Compound & Symmetry & Case & Functional & Remark & Result \\
\hline
Si$_{0.5}$Ge$_{0.5}$(100) with OH and H coadsorbed at the Si and Ge sites, respectively, of every dimer, on alternate sides of the row & - & C atom (in C8H26N4Sn; bonded to 3 H and N; one of 8 alike) of reacted Sn(NMe2)4 (turned into C8H26N4Sn (with H2 from the slab, on Ge)), 0.82 nm⁻² coverage & r2SCAN on r2SCAN+rVV10 geometries & one random arrangement of the alloy; other products may be lower & C Bader charge (ground state) 0.30 e; Bader charge of C with the core hole (hole charge included) -0.81 e; adsorbate's uptake of Bader electrons in response to core ionisation (overstates the charge transfer) 0.18; peak-to-peak variation of the initial-state carbon 1s shift among like atoms 0.63 eV \\
amorphous oxide of In and Zn in the atomic ratio 2:1 & - & O atom (neighbours In at 2.05 Å (which has 5 O), In at 2.13 Å (4 O), In at 2.19 Å (5 O); 3.24 Å from the defect) at an O vacancy (charge 0; the missing O was bonded to 3 In and 1 Zn; nearest metals In at 2.0 Å, In at 2.1 Å, In at 2.5 Å, Zn at 2.8 Å and In at 3.0 Å), broadening of 1 eV, energy axis shifted so the ZnO peak matches experiment & r2SCAN with half a core hole & such values missed their lab check; a learned potential made the glass; it may ionize in a larger cell & photon energy at which the O K-edge absorption cross section first reaches 0.25 Mb 530.09 eV; O K-edge absorption centroid position in the 528–548 eV window 538.04 eV; O K-edge XAS peak position (1st of 2 peaks) 532.5 eV; O K-edge absorption peak energy (2nd of 2 peaks) 535.0 eV \\
amorphous oxide with a metal composition of In:Ga:Zn = 10:1:1 & - & In atom (bonded to 6 O; 3.50 Å from the defect) at an O vacancy holding two H (charge +2; as one H on metal and a hydroxyl; the missing O was bonded to 2 Ga and 1 Zn; nearest metals Ga at 1.8 Å, Zn at 1.9 Å, Ga at 2.8 Å, Ga at 3.2 Å and In at 3.5 Å) & r2SCAN & not checked against measurements; a learned potential made the glass; without the cell's charged background, about 0.2 eV higher per unit of positive charge; with the core hole its sign may differ & In 1s BE shift (initial state only) vs. mean In BE of the defect-free film -0.12 eV; In 1s binding energy shift without final-state effects, relative to the same atom in the absence of the defect 0.00 eV \\
initially bare TiN(100), then modified (N replaced by 3 Cl: 5.6 per nm²) & - & recoil ejection of TiCl3 from the surface, kick along the outward normal to the group TiCl3 as a whole, which has 2 Ti-Cl bonds to the surface and whose Ti lies 1.39 Å below the highest atom, 0.71 nm² cell at 0 K, one trajectory after a recoil of 0.7788 eV, the departing fragment being the kicked atoms with any ligands that hung on them, less any that have broken away & r2SCAN molecular dynamics & may be off, as the trajectory didn't conserve energy well & drag-back force on the escaping fragment at 66.94 fs 0.86 eV/Å; drag-back force on the escaping fragment at 210.09 fs 0.13 eV/Å; drag-back force on the escaping fragment at 381.32 fs -0.46 eV/Å; drag-back force on the escaping fragment at 541.31 fs 0.29 eV/Å \\
bimolecular gas-phase exchange HfI$_4$ + Ga(CH$_3$)$_3$ → Hf(CH$_3$)I$_3$ + Ga(CH$_3$)$_2$I & - & - & PBE0-D3(BJ)//ωB97X-D3(BJ) & not checked against measurements & enthalpy change of the reaction at 298 K 14.2 kJ mol⁻¹ \\
clean Si(100)-p(2×2) with buckled dimers & - & C atom (bonded to 2 H, N and C; C-N 1.49 Å, C-C 1.52 Å; one of 2 alike) of intact adsorbed Zr(NEtMe)4, 0.42 nm⁻² coverage & r2SCAN+rVV10 & partly dissociated, with a bond stretched by over 18% & min. C-H bond distance 1.09 angstrom; longest C–H bond length 1.10 angstrom; vertical distance above the highest heavy atom of the adsorbate-free surface 1.4 angstrom \\
bulk InF3 & R-3c & etch reaction InF3(s) + iPrOH(g) → InF2(OiPr)(g) + HF(g) & HSE06-D3(BJ)//r2SCAN+rVV10 & only r2SCAN+rVV10 has a lab check's verdict & ΔE$_{rxn}$ per atom removed (overall reaction) 3.48 eV \\
silicon carbodiimide nitride (Si$_2$CN$_4$) & Aea2, #41 & Pt$_\text{i}$ & G₀W₀@r2SCAN + r2SCAN relaxation energies & a lower state may be missing; spin-orbit coupling matters here, and is left out; less sure for a partly filled d or f shell; an unsure finite-size correction; the host's gap may be too narrow; not converged with the cell's size; not checked against measurements & E(0/2+) - E$_{VBM}$ 2.21 eV \\
($\bar{1}$11) face of bare monoclinic HfO$_2$ & - & ordered monolayer of the phosphonic acid C6H2F5O3P (R-PO(OH)2 → RPO3H* + H*, R = pentafluorophenyl, H* on a surface anion), 3.44 molecules/nm², 3 per cell & rev-vdW-DF2 & this kind of calculation missed its lab check; such changes were mostly too negative & ΔWF upon coating (vacuum-level offset, band bending not included) -0.02 eV \\
molybdenum monophosphide (MoP) & P$\bar{6}$m2, #187 & Sc$_\text{Mo}$, rich limits from the elemental reference phases or the onset of spontaneous vacancy formation, neglecting secondary compound phases & r2SCAN & not checked against measurements & Sc impurity formation energy in the Mo-rich limit, referenced to bulk Sc -0.67 eV; Sc impurity formation energy in the P-rich limit, referenced to bulk Sc -2.08 eV \\
HfZrO4 & Pc & Si on Hf's site next to W on Hf's site, polar orthorhombic phase, Hf and Zr in alternate (001) planes, charge +2, C1 symmetry, local vibrational mode: the 2nd highest of 3 found about its light atoms, mainly a stretch of O-Si & r2SCAN & - & mode kinetic energy fraction on O at 1.65 Å from the defect's Si 0.53; kinetic energy distribution (KED) fraction for the Si atom in the defect 0.19; mode kinetic energy fraction on O at 1.67 Å from the defect's Si 0.17; mode kinetic energy fraction on O at 1.69 Å from the defect's Si 0.02 \\
rock-salt magnesium monoxide & - & Li$_\text{Mg}$–Na$_\text{Mg}$ center, charge -1, spin 1/2, about Cs symmetry, nucleus: O with 4 Mg at 2.03 to 2.16 Å and 1 Na at 2.26 Å, with the most spin & r2SCAN on HSE06 geometries & HSE06, which gave the structure, may spread the hole too far & ¹⁷O nuclear quadrupole coupling e²Qq/h -10.0 MHz; site spin magnetisation (Voronoi-cell integration) 0.525 electrons \\
a single S adatom on monolayer MoTe2 & - & - & rev-vdW-DF2 & not checked against measurements & adsorption energy relative to the free atom (negative = bound) -2.173 eV \\
NH$_2$NH adsorbed on Ru(0001) precovered with 2,4-dimethylpentadienyl at 1.3 per nm² & - & 1.59 nm² cell, dmpd: 2,4-dimethylpentadienyl & r2SCAN+rVV10//rev-vdW-DF2 & the same calculation in rev-vdW-DF2 missed its lab check on clean surfaces & E$_{form}$ using NH$_3$ gas and H$_2$ gas as references 0.35 eV \\
zinc-blende gallium monoarsenide & - & Au$_\text{i}$, q = +1 & r2SCAN + T-matrix & not checked against measurements; the defect's scattering is probably a little low; a charged defect's resonance can depend on the cell's size & lowest phonon scattering resonance frequency (sharp or broad) from phase-shift analysis 1.1 THz \\
alpha-quartz GeO2 & P3121 & vacancy of Ge next to interstitial H, charge 0, C1 symmetry, atom: the defect's O, with 1 O and 1 Ge as neighbours & r2SCAN & - & bond angle θ(O-O-Ge) 113 deg \\
BN & F-43m & Zn on B's site, charge +1, spin 1, about C3v symmetry, nucleus: B with 4 N at 1.56 to 1.57 Å, 2.8 Å from the atom with the most spin, mean of 3 alike & DD-PBE0 on HSE06 geometries & - & ¹¹B isotropic HFCC -1.95 MHz; ¹¹B anisotropic hyperfine constant b (A∥ = a + 2b) 0.25 MHz; e²qQ/h for ¹¹B -0.11 MHz; site spin magnetisation (Voronoi-cell integration) -0.002 electrons \\
4H-SiC & P63mc & Cd on Si's site, 4H polytype, charge -1, spin 1/2, on the hexagonal site of Si, about C1 symmetry, nucleus: Si with 4 C at 1.84 to 1.89 Å, 1.84 Å from the atom with the most spin, mean of 2 alike & PBEsol on HSE06 geometries & the isotropic part lacks core polarization & ²⁹Si isotropic hyperfine coupling constant 14.0 MHz; anisotropic ²⁹Si hyperfine constant b (A∥ = a + 2b) -0.01 MHz \\
amorphous Ta2O5 between TiN(001) electrodes with 5.2 more O per nm² & - & Ti atom (bonded to 5 N at 1.99 to 2.16 Å; 2.2 Å from the defect's centre; in the electrode's outer plane) at C on O's site (in the electrode's outer plane) in a stack & r2SCAN ΔSCF & atoms' shifts narrowly missed their lab check; one small model of the interface; includes a wider rearrangement of the stack; atoms move off their sites & Ti 2p BE shift vs. the same atom without the defect -0.53 eV \\
amorphous oxide of In and Ga in the atomic ratio 1:2 & - & O atom (bonded to 2 In and 2 Ga at 1.85 to 2.34 Å), quenched structure 6, no defects & HSE06 on r2SCAN geometries & such values missed their lab check; a learned potential made the glass & nuclear quadrupole coupling constant C_Q of ¹⁷O 3.20 MHz \\
alpha-aluminum(III) oxide & R$\bar{3}$c, #167 & Mo$_\text{i}$, spin-1 center in the +2 charge state, symmetry close to S$_6$ & r2SCAN on HSE06 geometries & - & total spin population on the Al atoms 0.03 electrons; total spin population on the Mo atoms 1.53 electrons; total spin population on the O atoms 0.44 electrons \\
HCOOH* → CHOH* + O* on Mo(110) already carrying 2.9 × 10¹⁴ (CH$_3$)$_3$CN/cm² & - & slab cell with a surface area of 1.75 nm² & rev-vdW-DF2 & this method missed its lab check on clean surfaces' barriers; any barrier to entering the layer is left out & transition-state energy relative to the gas-phase reactant -0.90 eV \\
parallel bilayer of H-WTe2 on HfS2 in AbC AbA stacking & - & bottom-up stacking notation, uppercase anions, strained into a commensurate 1×1 cell & HSE06 on r2SCAN+rVV10 geometries & not checked against measurements; rough, as the gap is nearly or fully closed & valence-band maximum (VBM) at K vs. vacuum above the slab -5.039 eV; fraction of the VBM probability density in layer 1 from the bottom 0.00 %; fraction of the VBM probability density in layer 2 from the bottom 100 %; E$_{CBM}$ at M w.r.t. the vacuum above the top surface -4.912 eV; layer 1 contribution to the CBM (layers counted from the bottom) 99 %; layer 2 contribution to the CBM (layers counted from the bottom) 1 % \\
amorphous oxide with a metal composition of In:Ga:Zn = 2:1:3 & - & O atom (bonded to 1 In, 2 Ga and 1 Zn; 3.30 Å from the defect) at an O vacancy with one H 3.7 Å away (charge +1; as H on metal; the missing O was bonded to 3 In and 2 Zn; the metals nearest to the vacant site are Zn at 2.2 Å, In at 2.2 Å, In at 2.3 Å, In at 2.5 Å and Zn at 2.5 Å) & LAK on r2SCAN geometries & such values missed their lab check; a learned potential made the glass; the sign means little, as η is near 1 & nuclear quadrupole coupling constant C_Q of ¹⁷O 3.12 MHz \\
amorphous In-Ga-Zn oxide (In:Ga:Zn = 1:3:6) & - & Zn atom (bonded to 4 O; 3.64 Å from the defect) at an O vacancy (charge +2; the missing O was bonded to 1 Ga and 3 Zn; nearest metals Zn at 1.7 Å, Ga at 2.3 Å, Ga at 2.6 Å, Zn at 2.8 Å and Zn at 2.8 Å) & r2SCAN & such values missed their lab check; a learned potential made the glass; includes a lasting rearrangement of the glass; the sign means little, as η is near 1 & ⁶⁷Zn NMR quadrupolar coupling parameter C_Q 30.2 MHz; electric-field-gradient (EFG) asymmetry η 0.90 \\
amorphous SiO2 with 4.1 OH per nm² & - & reaction O-H* + O-B(NMe2)2* → (O)2B(NMe2)* + HNMe2 (later ligand exchange; following O-H* + B(NMe2)3 → O-B(NMe2)2* + HNMe2; the grafted B is bonded to one O of the surface), 1.45 nm² cell & HSE06-D3(BJ)//r2SCAN+rVV10 with a CCSD(T) cluster correction & not checked against measurements; one patch of a glass that a learned potential made & ΔE$_{rxn}$ (to separated products) 0.23 eV; ΔE$_{rxn}$ to the adsorbed products, prior to product desorption -0.35 eV; energy change on desorption of the product molecule (adsorbed → gas) 0.59 eV \\
AlN, layered hexagonal, buckling suppressed by constraint, cation-site dopants Ca (8.33%) and Hf (8.33%) & - & Al$_{40}$Ca$_4$Hf$_4$N$_{48}$ SQS supercell, one configuration, coherent with wurtzite (0001) at +2% biaxial strain & r2SCAN+rVV10 & - & N effective coordination number 3.7; average first-shell bond length of N 1.909 angstrom \\
clean NiSi(010) (Pnma setting, b the shortest axis) & - & surface Ni atom (bonded to 4 Si, and to I of the adsorbate; 0.2 Å above the adsorbate-free surface's top heavy atom; one of 2 alike) beside reacted HfI4 (split into HfI2 (on Ni and Si), I (on Ni) and I (on Si)), 0.89 nm⁻² coverage & r2SCAN ΔSCF on r2SCAN+rVV10 geometries & its lab check passed, but had no case like this; the thin slab distorts; the surface is metastable, as it has a lower form; other products may be lower & Ni 2p3/2 binding energy shift relative to the substrate peak -0.84 eV; Ni 2p3/2 XPS shift due to initial-state effects, measured from the substrate's own peak -0.84 eV; Ni 2p3/2 final-state shift vs. the substrate line 0.00 eV \\
CuAu-I ordered InGaAs$_2$ & P$\bar{4}$m2, #115 & Pd$_\text{Ga}$, spin-polarized, total moment 1 μB at charge state 0 and 0 μB at charge state -1 & r2SCAN + one-dimensional multiphonon theory with HSE06 coupling & one charge would lose its carrier to a band; other routes probably dominate; such values missed their lab check badly, and real capture can be far faster & electron trapping cross-section at 300 K, direct multiphonon mechanism, trap charge 0 before capture 1.2e-21 cm² \\
amorphous oxide of Ga and Zn in the atomic ratio 5:1 & - & Zn atom (bonded to 4 O; 3.31 Å from the defect) at interstitial H (charge +1; as a hydroxyl; nearest metals Ga at 2.4 Å, Ga at 2.5 Å, Ga at 2.9 Å, Ga at 3.1 Å and Zn at 3.3 Å) & LAK on r2SCAN geometries & such values missed their lab check; a learned potential made the glass & ⁶⁷Zn NMR quadrupolar coupling parameter C_Q -24.8 MHz \\
the reaction HBr* → Br* + H* on Si-terminated Mo3Si(110) precovered with 7.4 Br per nm² & - & 1.35 nm² cell & harmonic transition-state theory on optB88-vdW//rev-vdW-DF2 & the same calculation in rev-vdW-DF2 missed its lab check on clean surfaces' barriers; the layer rearranges into a higher form than its reference, and a lower one may exist & log10 of the rate constant of the forward reaction in s⁻¹ at 200 °C 0.9; log10 of the rate constant of the forward reaction in s⁻¹ at 300 °C 2.9; log10 of the rate constant of the forward reaction in s⁻¹ at 400 °C 4.3; log10 of the reverse rate coefficient in s⁻¹ per surface site at 300 °C, for unit coverages of the reacting species 4.3; log10(s$_r$) at 300 °C, with s$_r$ the reactive sticking coefficient without blocking by the layer -9.1 \\
bare β-Ga2O3(010) & - & ordered monolayer of the sulfonic acid C8H18O3S (R-SO3H → RSO3* + H*, R = octyl, H* on a surface anion), 1.46 molecules per nm², 1 per cell & optB88-vdW on rev-vdW-DF2 geometries & not checked against measurements; the uncoated surface has a lower, rebuilt form & SAM formation energy per molecule vs the unfunctionalized surface and gas-phase precursor (negative if exothermic) -4.59 eV \\